Computed values

trigonal Te (P3121), interstitial aluminum | HSE06 (remark: an unsure finite-size correction; a charge may not be stable; a lower state may be missing; spin-orbit coupling matters here, and is left out; this method missed its lab check) | (+1/+3) CTL above the VBM: 0.16 eV | (+1/+3) CTL below the CBM: 0.56 eV
Al1 N1, oxygen-hydrogen pair (O_N–H_i), most stable geometry for each charge state | r2SCAN (remark: the pair may not be bound; not checked against measurements) | (0/+2) CTL above the VBM: 1.81 eV | pressure coefficient of the energy separation from the VBM up to the (+2/0) level: -9 meV/GPa | pressure derivative of the (+2/0) level depth below the conduction-band minimum: 52 meV/GPa
polar orthorhombic HfO2 (Pca21), interstitial carbon | r2SCAN with HSE06 band edges (remark: a lower state may be missing; a charge may not be stable; the host's gap may be too narrow) | (+1/+2) CTL above the VBM: 3.08 eV | (+1/+2) CTL below the CBM: 3.01 eV | (0/+1) CTL above the VBM: 3.23 eV | donor ionization energy (0/+1): 2.86 eV
α-Al2O3 (R-3c), interstitial Ag | HSE06 (remark: a lower state may be missing; the guest may have taken a host atom's site; less sure for a partly filled d or f shell; a charge may not be stable; the carriers may be the host's own; the host's gap may be too narrow; this method missed its lab check) | (+3/+4) CTL above the VBM: 0.18 eV | (+3/+4) CTL below the CBM: 7.93 eV
4H-SiC (P63mc), Cr on Si's site, on the 2b site with 4 C neighbours at a mean 1.89 Å | r2SCAN with HSE06 band edges (remark: less sure for a partly filled d or f shell; the host's gap may be too narrow; this method missed its lab check) | (0/+1) CTL above the VBM: 0.49 eV | donor ionization energy (0/+1): 2.64 eV | acceptor ionization energy (−1/0): 2.67 eV | (−1/0) CTL below the CBM: 0.47 eV; vs experimental value: SiC (4H, P63mc): defect level below the conduction band = 0.74 eV (for Cr, donor), defect level below the conduction band = 0.15 eV (for Cr, acceptor, hexagonal site, DLTS and radiotracer), defect level below the conduction band = 0.18 eV (for Cr, acceptor)
zinc-blende GeSi, bismuth-on-germanium substitution | HSE06 + a hydrogenic model with r2SCAN's band mass (remark: spin-orbit coupling matters here, and is left out; this method missed its lab check) | (0/+1) CTL above the VBM: 1.07 eV | donor ionization energy (0/+1): 0.02 eV
quartz (SiO2) (P3221), niobium-on-silicon substitution | DD-RSH-CAM (remark: less sure for a partly filled d or f shell; a charge may not be stable; the carriers may be the host's own; the host's gap may be too wide; this method missed its lab check) | (−3/−2) CTL above the VBM: 10.74 eV | (−3/−2) CTL below the CBM: 0.19 eV
C-type Dy2O3, phosphorus-on-dysprosium substitution, Wyckoff 8a site, 6-fold coordinated by O, mean neighbour distance 2.28 Å | G0W0@r2SCAN + r2SCAN relaxation energies (remark: the host's gap may be too narrow; not converged with the cell's size; not checked against measurements; 4f levels left out) | (0/+2) CTL above the VBM: 3.39 eV
Ga1 In1 O4 Zn1 (P2/m), oxygen-oxygen pair (O_i–O_i), ordered-cation model, ground-state structure for each q | r2SCAN (remark: the pair may not be bound; one charge would lose its carrier to a band; not checked against measurements) | (0/+2) CTL above the VBM: -0.25 eV | pressure coefficient of the energy separation from the VBM up to the (+2/0) level: -22 meV/GPa | pressure derivative of the (+2/0) level depth below the conduction-band minimum: 42 meV/GPa
beta-Ga2O3 (C2/m), interstitial silver | DD-RSH-CAM (remark: a lower state may be missing; less sure for a partly filled d or f shell; the host's gap may be too wide; this method missed its lab check) | (+2/+3) CTL above the VBM: 1.44 eV | (+2/+3) CTL below the CBM: 4.30 eV | (+1/+2) CTL above the VBM: 1.90 eV | (+1/+2) CTL below the CBM: 3.84 eV
interstitial O in amorphous In-Ga-O with an In/Ga atomic ratio of 1/2, at the position where it settles into a peroxide moiety at charge 0, one O bridging Ga atoms at 1.91 and 1.94 Å, the other bridging Ga atoms at 1.99 and 2.03 Å | HSE06 (remark: a learned potential made the glass; not checked against measurements, and a related check on crystals missed; one site in one model) | (−2/0) CTL above the VBM: 1.96 eV
diamond (C), interstitial chromium | DD-RSH-CAM (remark: a lower state may be missing; less sure for a partly filled d or f shell; a charge may not be stable; this method missed its lab check) | (−2/−1) CTL above the VBM: 5.51 eV | (−2/−1) CTL below the CBM: 0.05 eV
α-quartz GeO2 (P3121), interstitial Ru | HSE06 (remark: a lower state may be missing; less sure for a partly filled d or f shell; a charge may not be stable; the host's gap may be too narrow; this method missed its lab check) | (+1/+2) CTL above the VBM: 3.63 eV | (+1/+2) CTL below the CBM: 2.22 eV | (0/+1) CTL above the VBM: 3.80 eV | donor ionization energy (0/+1): 2.06 eV
cubic Y2O3 (Ia-3), interstitial palladium | r2SCAN with HSE06 band edges (remark: a lower state may be missing; less sure for a partly filled d or f shell; the host's gap may be too narrow) | (+1/+2) CTL above the VBM: 2.15 eV | (+1/+2) CTL below the CBM: 3.51 eV | (0/+1) CTL above the VBM: 2.87 eV | donor ionization energy (0/+1): 2.78 eV | (−2/0) CTL above the VBM: 4.77 eV | (−2/0) CTL below the CBM: 0.88 eV
Zr on Se's site in free-standing monolayer 1T-ZrSe2 | r2SCAN+rVV10+SOC (remark: depends on the cell's size; the same atoms are lower as another defect; such values missed their lab check) | acceptor ionization energy (−1/0): 0.95 eV | (−1/0) CTL below the CBM: -0.26 eV | position of the 0/-1 defect transition level relative to E_vac: -4.89 eV
N substituting for Se in an isolated 2H-WSe2 monolayer biaxially compressed by 2% | HSE06 (remark: the carrier is lower when delocalised; such values missed their lab check) | (0/+1) CTL above the VBM: -0.32 eV | donor ionization energy (0/+1): 2.47 eV | position of the +1/0 defect transition level relative to E_vac: -5.72 eV